## amorphous InGaZnO4 with a surface OH density of 6.9 nm⁻², band of the O-H stretch of weakly hydrogen-bonded OH bonded to Ga and W (one mode per cell) at the reacting site before the step O-WF5* + H2O → O-WF4(OH)* + HF (earlier: WF6 binds at O-H and loses F as HF), 1.2 nm² surface cell
r²SCAN+rVV10 results
remark: such values missed their lab check in r2SCAN+rVV10; one small patch, and a learned potential made the glass
harmonic normal-mode frequency: 3647 cm-1
harmonic wavenumber with deuterium substituted for hydrogen: 2656 cm-1

## Nb_Ni in NiSi(010) (Ni/Si-terminated, site depth 0.1 Å), indices refer to a cell with b < a < c
rev-vdW-DF2 results
vertical position of Nb above the clean surface's outermost atoms: 0.40 angstrom
off-center displacement of Nb: 0.77 angstrom
r(Nb–nearest Si): 2.48 angstrom
r(Nb–nearest Ni): 2.70 angstrom
Nb Bader charge: 0.81 e
largest host-lattice atomic displacement u_max: 0.23 angstrom

## 2nd intermediate of F⁻ cleaving the Si–N bond of Si(NH2)3–NH2 (cluster model, silicon nitride) in aqueous solution, 1 further explicit water, etchant at 1 mol/L, associative path; at this point: adduct
ωB97M-V/SMD//B3LYP-D4 results
Wiberg bond index of the Si–N bond to the leaving group: 0.43
IAO atomic charge at the Si centre: 1.75 e
leaving N atom charge (IAO): -0.81 e
Wiberg bond index of the newly formed Si–F bond: 0.46

## monoclinic HfO2 (P21/c), Ta on Hf's site next to interstitial H, charge +1, spin 1/2, about C1 symmetry, nucleus: O with 1 H at 1.91 Å, 1 Ta at 2.06 Å and 2 Hf at 2.08 to 2.14 Å, 2.06 Å from the atom with the most spin
r²SCAN on HSE06 geometries results
remark: this charge is never the stable one; in a test radical the isotropic part was over 25% off the all-electron value
isotropic ¹⁷O hyperfine constant A_iso: -0.68 MHz
axial component of the ¹⁷O hyperfine tensor, (A∥ − A_iso)/2: -3.51 MHz

## diffusion of the pair of substitutional Cu and a vacancy on Ni sites along the Σ5 (210)[001] symmetric tilt grain boundary in CsCl-type NiAl
DFT (r2SCAN) results
remark: not checked against measurements
energy change on moving the defect from bulk NiAl to the boundary (negative if energetically favourable): -0.35 eV

## Si-doped cubic BN (F-43m) with 3.12% of the N sites substituted (2.7×10²¹ cm⁻³), neutral dopants in a periodic supercell, lattice constants fixed at the undoped r2SCAN values, 3m site symmetry, without SOC
DFT (r2SCAN) results
remark: not checked against measurements; another form is close in energy, and other methods may prefer it
Si character at the bottom of the conduction band: 4.1 %
minority-minus-majority spin splitting of the conduction band minimum (CBM): 0.043 eV

## Si(001)-(2×1) surface terminated with hydrogen except at the reaction site, band of the antisymmetric deformation of GeH3 bonded to Si (mixed with the antisymmetric deformation of GeH3 bonded to Sn; 2 modes per cell) at the reacting site after the step Ge2H6(g) → GeH3* + GeH3* (at the two atoms of one dimer (bare Si and bare Sn)), 2.4 nm² surface cell
DFT-PBEsol results
remark: not checked against measurements; the product may have lower forms; rough, from few k-points
IR intensity per cell summed over both in-plane directions: 63 km/mol

## amorphous In-Ga-Zn-O (In:Ga:Zn = 5:1:3), O atom (bonded to 2 In and 1 Zn; to 3 In and 1 Zn without the defect; 3.44 Å from the defect) at an O vacancy (charge +2; the missing O was bonded to 3 In and 1 Zn; nearest metals Zn at 2.1 Å, In at 2.5 Å, In at 2.6 Å, In at 2.8 Å and Zn at 3.1 Å)
LAK on r²SCAN geometries results
remark: such values missed their lab check; a learned potential made the glass; includes a lasting rearrangement of the glass
¹⁷O quadrupolar coupling constant C_Q: 4.10 MHz

## ordered Hf0.5Zr0.5O2 (Pc, #7), complex of a substitutional W impurity at the Hf site and a H interstitial defect, spin-polarized, total moment 1 μB at charge state +2 and 2 μB at charge state +1, not the lowest-energy structure but a metastable one at charge state +1
DFT (r2SCAN) results
remark: the pair isn't bound at some charges; the host also self-traps holes; such values missed their lab check
free-to-bound emission linewidth at 0 K (hole capture in charge state +1): 0.52 eV

## aqueous cleavage of the Si-O bond of Si(OH)3-OAs(OH)2 (a cluster model of arsenic-doped oxide) by water (helped by NH3), 3 additional explicit water molecules, 1 M etchant, associative mechanism
r²SCAN-D4/SMD//B3LYP-D4 results
remark: this method missed its lab check
free energy of the pre-reaction complex with respect to the isolated reactants at 25 °C: -3.5 kJ mol⁻¹
Gibbs free energy of the first transition state (Si-O bond formation and H transfer) relative to the separated reactants at 25 °C: 42.2 kJ mol⁻¹
relative Gibbs energy of the intermediate adduct (25 °C, separated reactants taken as zero): 30.9 kJ mol⁻¹
Gibbs energy at 25 °C of the second transition state, where the silicon–oxygen bond breaks, referenced to infinitely separated reactants: 42.1 kJ mol⁻¹
ΔG of the product complex vs. separated reactants (25 °C): -1.6 kJ mol⁻¹

## Si3Ge (P-4m2) with N on 2.08% of the Ge sites (2.5×10²⁰ cm⁻³), ordered alloy, periodic array of neutral dopants, at the undoped r2SCAN lattice, site symmetry m, no spin-orbit coupling
TASK on r²SCAN geometries results
remark: not checked against measurements; another form is close in energy, and other methods may prefer it
N character at the bottom of the conduction band: 2.1 %
minority-minus-majority spin splitting of the conduction band minimum (CBM): -0.102 eV

## bare W(110), ordered monolayer of the carboxylic acid C7HF5O2 (R-COOH → RCOO* + ½ H2, R = pentafluorophenyl), 2.83 molecules per nm², 1 per cell
r²SCAN+rVV10 on rev-vdW-DF2 geometries results
remark: this kind of calculation missed its lab check; such changes were mostly too negative; a carboxylate has bent over, and binds through its carbon too
ΔWF upon coating: -0.01 eV